* bare Rh(111), surface Rh atom (bonded to 9 Rh, and to W of the adsorbate; 0.2 Å above the adsorbate-free surface's top heavy atom) beside intact adsorbed WCl6, coverage 1.01 per nm²: r²SCAN+rVV10 (remark: at best metastable, as a reacted form is lower) d_min(Rh–Rh) 2.69 Å, maximum Rh–Rh bond length 2.84 Å, substrate–adsorbate bond distance d(Rh–W) 2.55 Å